{"formula": "zinc-blende GaAs", "sg": "F-43m", "case": "Y on Ga's site, neutral", "xc": "PBEsol", "remark": "from a small supercell, whose images affect the defect strongly", "distance from Y to As (the 4 nearest As) [Å]": 2.70, "stretching force constant between Y and As (the 4 nearest As) [eV/Å²]": 7.2}
{"formula": "monoclinic hafnia", "case": "carbon atom occupying an oxygen lattice site adjacent to a missing oxygen atom, charge 0, on the O site with 3 Hf at 2.04 to 2.14 Å and the O site with 4 Hf at 2.14 to 2.25 Å, atom: Hf with 5 O at 2.05 to 2.30 Å and 1 C at 2.08 Å, 2.1 Å from the defect", "xc": "HSE06 ΔSCF on r2SCAN geometries", "remark": "such values missed their lab check, which had only other elements; the frozen core may make Hf's shifts 10 to 20% too large", "core-level Hf 4f binding-energy shift (relative to the perfect crystal) [eV]": -1.07}